hybrid DFT (HSE06) predicts that a (110)-oriented Mg2 S1 Se1 surface [I-42d, #122] (film 10.2 angstroms in thickness) has a VBM depth below vacuum of 6.79 eV.
hybrid DFT (HSE06) gives a (110)-oriented Cr1 O4 Pd1 surface [I4_1md, #109] (film 8.9 angstroms in thickness) a VBM depth below vacuum of 7.84 eV.